Computed values

MnNi14As (P4/mmm); r2SCAN; unit-cell parameter a 4.976 angstrom; c-axis lattice parameter 7.029 angstrom
Ge4Si (I4_1/amd), neutral V_Ge defect (next to 4 Ge), 50-atom cell, Si-rich; MACE-MPA-0 (machine-learned potential); E_form 1.9 eV